Simulation summary

Q: What does HSE06 give for a Si dopant on a P site (Si_P) (site 1 of 5) in monoclinic Al5GaP5As in Pm (1 of 10 replaced)?
A: The energy of substitution is 3.06 eV.

Task: estimate the AM05 result for I substituting for Se in AuGaSe2 in P42/m (1 in 16) (remark: doubtful: it includes the strain energy of another functional's geometry).
Answer: energy of substitution 1.24 eV

Q: What does HSE06 give for a Co dopant on a Ni site (Co_Ni) (site 1 of 4) in monoclinic Ni8Sc3Mg in Cm (1 of 24 replaced) (remark: doubtful: the cells may be in different spin or electronic states, so their differences needn't come from the stated change)?
A: The energy of substitution is -0.48 eV.

Q: What does r2SCAN-L give for B substituting for Si (site 1 of 2) in Ta2MoSi2C5 in P3m1 (1 in 8) (remark: doubtful: it includes the strain energy of another functional's geometry)?
A: The energy of substitution is 1.77 eV.

Q: What does SevenNet-0 (machine-learned potential) give for a Si dopant on an Al site (Si_Al) (7-fold site) in rhombohedral Al7Ag2Mg3 in R-3m (1 of 28 replaced)?
A: The energy of substitution is 0.39 eV.

Q: What does PBEsol give for a Ti dopant on a Ca site (Ti_Ca) in orthorhombic CaF2 in Pnma (1 of 8 replaced)?
A: The energy of substitution is 4.10 eV.

Task: estimate the HSE06 result for Sb substituting for Hg in MgHgZnS3 in C2 (1 in 5) (remark: doubtful: it includes the strain energy of another functional's geometry).
Answer: energy of substitution 1.96 eV

Task: estimate the PBEsol result for a Ni dopant on a Cr site (Ni_Cr) in trigonal Cr2YO6 in P-31m (1 of 6 replaced).
Answer: energy of substitution 3.85 eV

Q: What does WC give for a Ru dopant on an In site (Ru_In) (11-fold site) in trigonal In3Ni2 in P-3m1 (1 of 18 replaced) (remark: doubtful: it includes the strain energy of another functional's geometry)?
A: The energy of substitution is 1.63 eV.

Q: What does HSE06 give for Sb substituting for Co (6-fold site) in Hf4Co7Ge6 in Im-3m (1 in 14) (remark: doubtful: it includes the strain energy of another functional's geometry)?
A: The energy of substitution is 4.84 eV.

Task: estimate the MACE-MPA-0 (machine-learned potential) result for a Sb dopant on a Cu site (Sb_Cu) in tetragonal ZnCuBa2O4 in P4/mmm (1 of 4 replaced).
Answer: energy of substitution -0.39 eV

Q: What does PET-OMAD-S (machine-learned potential) give for a Pb dopant on a Ga site (Pb_Ga) (4-fold site) in orthorhombic Ga3Pt4Y2Si in C222 (1 of 9 replaced)?
A: The energy of substitution is 2.20 eV.

Task: estimate the MACE-MPA-0 (machine-learned potential) result for an In dopant on an Al site (In_Al) in orthorhombic AlTa5Si2 in Fmmm (1 of 4 replaced).
Answer: energy of substitution 1.72 eV

Task: estimate the BEEF-vdW result for a Fe dopant on a Ni site (Fe_Ni) in tetragonal NiTi2B2 in P4/mbm (1 of 8 replaced) (remark: doubtful: it includes the strain energy of another functional's geometry).
Answer: energy of substitution -0.29 eV

Q: What does PBEsol give for a Se dopant on a Ti site (Se_Ti) in MgAgAs-type PtTiGe (1 of 8 replaced)?
A: The energy of substitution is 2.73 eV.

Task: estimate the r2SCAN result for a Bi dopant on a Si site (Bi_Si) (next to 3 Pt and 6 Zr) in trigonal PtZrSi in P31m (1 of 9 replaced).
Answer: energy of substitution 2.78 eV

Task: estimate the HSE06 result for P substituting for C in HfZr2CN2 in I4/mmm (1 in 5).
Answer: energy of substitution 1.54 eV

Q: What does r2SCAN give for an Y dopant on a Sr site (Y_Sr) in cubic Gd2SrO4 in Fd-3m (1 of 4 replaced) (remark: doubtful: it includes the strain energy of another functional's geometry)?
A: The energy of substitution is 0.59 eV.

Task: estimate the PET-OMat-S (machine-learned potential) result for a Lu dopant on an Y site (Lu_Y) (site 2 of 2) in rhombohedral YGd3O6 in R-3 (1 of 4 replaced).
Answer: energy of substitution -0.27 eV

Q: What does HSE06 give for a Pb dopant on an In site (Pb_In) (next to 1 As and 3 Sb) in trigonal ordered In0.5Al0.5As0.5Sb0.5 in P3m1 (1 of 8 replaced)?
A: The energy of substitution is 1.31 eV.

Q: What does r2SCAN give for an I dopant on a Se site (I_Se) (site 1 of 3) in rhombohedral Zn5Be2S4Se3 in R3m (1 of 9 replaced)?
A: The energy of substitution is 3.01 eV.

Q: What does PBEsol give for Sn substituting for Ag in B11 TiAg in P4/nmm (1 in 16)?
A: The energy of substitution is -0.31 eV.

Task: estimate the r2SCAN result for a Bi dopant on an Al site (next to 3 C) in Al6C3N2 in R-3m (1 in 18).
Answer: energy of substitution 7.14 eV

Q: What does r2SCAN give for a Te dopant on a Se site (Te_Se) in tetragonal SnY5Se4 in I4/m (1 of 12 replaced)?
A: The energy of substitution is 1.02 eV.

Task: estimate the r2SCAN result for Al substituting for Sn (site 1 of 4) in Ba2Ga3Sn5 in C222 (1 in 15).
Answer: energy of substitution 0.28 eV

Q: What does r2SCAN+SOC give for an As dopant on a Sn site (As_Sn) in D019 SnTi3 (1 of 6 replaced)?
A: The energy of substitution is -0.51 eV.

Task: estimate the PBEsol result for an Ag dopant on a Ni site (Ag_Ni) (next to 4 Co, 4 Fe and 4 Ni) in tetragonal Ni4Co2FeMn in P4mm (1 of 16 replaced).
Answer: energy of substitution 1.44 eV

Q: What does r2SCAN give for S substituting for O (site 2 of 2) in 6H-BaRuO3 in P63/mmc (1 in 18)?
A: The energy of substitution is 3.11 eV.

Q: What does r2SCAN give for a Li dopant on a Cd site (Li_Cd) (site 1 of 7) in trigonal ordered Cd0.875Hg0.125Se0.875Te0.125 in P3m1 (1 of 21 replaced) (remark: doubtful)?
A: The energy of substitution is -0.07 eV.

Task: estimate the r2SCAN+rVV10 result for a Ga dopant on a Ta site (Ga_Ta) in trigonal TaB2 in P-3m1 (1 of 18 replaced).
Answer: energy of substitution 4.13 eV

Q: What does HSE06 give for a Sn dopant on a Sb site (Sn_Sb) in rhombohedral Sr2SbBr in R-3m (1 of 7 replaced) (remark: doubtful: it includes the strain energy of another functional's geometry)?
A: The energy of substitution is 2.25 eV.

Task: estimate the optPBE-vdW result for a Ni dopant on a Fe site (Ni_Fe) in D019 GaFe3 (1 of 18 replaced) (remark: doubtful: it includes the strain energy of another functional's geometry).
Answer: energy of substitution -0.13 eV